Calculated properties

BC on Al-terminated RuAl(100) by RPBE//rev-vdW-DF2 (remark: the same calculation in rev-vdW-DF2 missed its lab check) → formation energy relative to BH3(g), CH4(g) and H2(g) 2.20 eV
amorphous SiO2 with a surface Si-CH3 density of 4.1 nm⁻², C atom (in C11H20O2; bonded to O and 2 C, and to C of the surface) of reacted 2,2,6,6-tetramethyl-3,5-heptanedione (enol) (turned into C12H23O2 (with CH3 from the slab, on Si)), coverage = 0.34/nm2 by HSE06 ΔSCF on r²SCAN+rVV10 geometries (remark: not checked against measurements; one small patch, and a learned potential made the glass; other products may be lower) → core-level C 1s binding-energy shift (relative to C bonded to O and 2 C in gaseous Hthd, 1.25, 1.43 and 1.53 Å from its heavy neighbours) -0.86 eV
reaction Ru(EtCp)2* + O* → Ru(cyclo[C(CHCH3)CHCHCHCH])(EtCp)* + OH* on Ru(0001) by optB88-vdW//rev-vdW-DF2 (remark: this method puts whole depositions too far uphill) → reaction energy at infinite separation of the adsorbed species -1.15 eV
an O vacancy in amorphous In-Ga-Zn oxide (In:Ga:Zn = 5:1:3), mean over 5 sites with 3 In + 1 Zn around the O site by HSE06 hybrid DFT (remark: a learned potential made the glass; not checked against measurements; the RPA puts such levels lower in energy; leaves out sites that trap nothing; some of its traps are shallow in r2SCAN, and may ionise in a larger cell) → E_c − ε(0/+2) -0.45 eV, E_C − ε(+2/0) after any downhill hop in each charge state -0.61 eV